{"formula": "amorphous InGaZnO4", "case": "reaction In-O + NH3 → In-NH2 + H-O of one molecule with one In-O bond, at one 2.13 Å bond picked as typical, with the attacked In bonded to 5 O, and the leaving O to 1 Ga, 2 Zn and 1 In at angles of 110°, 114° and 116° to the bond, with the molecule beside it, before it reacts", "xc": "r²SCAN+rVV10", "remark": "a learned potential made the glass; other bonds change too", "net Bader charge of the indium atom under attack [e]": 1.92, "Bader charge on the leaving O atom [e]": -1.26, "q_Bader(N of the molecule) [e]": -1.38, "net Bader charge on the transferring H [e]": 0.46}
{"formula": "Mg_Ni defect 5.0 Å beneath the Ni/Si-terminated (010) surface of NiSi", "case": "lattice constants ordered b < a < c", "xc": "r²SCAN+rVV10 on rescaled rev-vdW-DF2 geometries", "remark": "the same calculation in rev-vdW-DF2 missed its lab check on pure metals", "energy to replace one nickel atom with magnesium, using solid magnesium and ferromagnetic solid nickel as reservoirs [eV]": 2.71}
{"formula": "bond scission of adsorbed CHCHCHCC that gives CCHCHCC* and H* on iridium (100)", "xc": "harmonic transition-state theory on r²SCAN+rVV10//rev-vdW-DF2", "remark": "the same calculation in rev-vdW-DF2 missed its lab check on barriers", "log10(kf/s⁻¹) at 200 °C": 2.2, "log10(kf/s⁻¹) at 300 °C": 4.3, "log10(kf/s⁻¹) at 400 °C": 5.8, "log10 of the reverse rate coefficient in s⁻¹ per surface site at 300 °C, for unit coverages of the reacting species": 4.0}
{"formula": "bimolecular gas-phase exchange Zr(C2H5)F3 + Zn(C2H5)2 → Zr(C2H5)2F2 + Zn(C2H5)F", "xc": "collision-limit rate theory on ωB97M-V//ωB97X-D3(BJ)", "remark": "not checked against measurements; no saddle was found, and the real rate may be far lower", "base-10 logarithm of an upper bound on the probability of reaction per collision (100 °C, high-pressure limit)": -16.0, "base-10 logarithm of an upper bound on the probability of reaction per collision (200 °C, high-pressure limit)": -12.6, "base-10 logarithm of an upper bound on the probability of reaction per collision (300 °C, high-pressure limit)": -10.4, "base-10 logarithm of an upper bound on the probability of reaction per collision (400 °C, high-pressure limit)": -8.9}
{"formula": "amorphous In-Ga-Zn oxide (In:Ga:Zn = 2:1:3)", "case": "In atom (bonded to 4 O; to 5 O without the defect; 3.06 Å from the defect) at an O vacancy holding two H (charge +2; as one H on metal and a hydroxyl; the missing O was bonded to 4 In; nearest metals In at 2.2 Å, In at 2.2 Å, In at 2.5 Å, Zn at 3.0 Å and In at 3.1 Å)", "xc": "LAK on r²SCAN geometries", "remark": "such values missed their lab check, which had only other elements; a learned potential made the glass; includes a lasting rearrangement of the glass", "¹¹⁵In C_Q [MHz]": 341}
{"formula": "amorphous InZnO_x (In/Zn = 2/1)", "case": "O atom (neighbours In at 2.13 Å (which has 6 O), In at 2.13 Å (4 O), In at 2.17 Å (5 O), In at 2.39 Å (6 O); 2.36 Å from the defect) at an O vacancy (charge 0; the missing O was bonded to 3 In; nearest metals In at 1.6 Å, In at 2.0 Å, In at 2.1 Å, Zn at 3.6 Å and Zn at 3.6 Å), 1 eV smearing, energy calibration from the experimental ZnO peak position", "xc": "r²SCAN with a full core hole", "remark": "not checked against measurements; a learned potential made the glass", "O K-edge σ_abs at peak 1 of 2 [Mb]": 0.83, "X-ray absorption cross-section σ at the 2nd of 2 O K-edge peaks [Mb]": 0.79}
{"formula": "freestanding Hf0.5Zr0.5O2 membrane with (111) faces and 10 cation layers, derived from the polar oIII polymorph (Pca2_1)", "case": "c-axis polarization, alternating hafnium and zirconium planes, uptake of 4 H2O per face, negative face gaining 1 H⁺ from the positive face, both per 45 Å² cell", "xc": "r²SCAN+rVV10", "remark": "not checked against measurements", "d_avg(OH–cation) for 2-fold coordination at the negative polar surface [Å]": 2.21, "mean q_Bader of OH bound to 2 cations (P− surface) [e]": -0.70, "mean Bader charge of H2O bound to no cations (at the polarization's negative face) [e]": -0.02, "avg. H2O–cation bond length (H2O bound to 1 cation, negative polar face) [Å]": 2.32, "⟨q_Bader⟩ for H2O coordinated by 1 cation on the negative polar face [e]": 0.01}
{"formula": "a shorted capacitor of tetragonal (P4mm) BaTiO3 (001) on SrO-ended SrRuO3(001) and under Ir(001)", "case": "17 cation planes thick, ending in TiO2, cubic perovskite SrRuO3 and fcc Ir strained to fit the film, abrupt single-domain model, polarized away from the top interface, planes counted from the interface that the polarization points away from", "xc": "r²SCAN+rVV10", "remark": "not checked against measurements", "average cation Bader charge in cation layer 7 [e]": 2.29, "average cation Bader charge in cation layer 8 [e]": 1.56, "average cation Bader charge in cation layer 9 [e]": 2.29, "average cation Bader charge in cation layer 10 [e]": 1.56, "average cation Bader charge in cation layer 11 [e]": 2.29, "average cation Bader charge in cation layer 12 [e]": 1.56}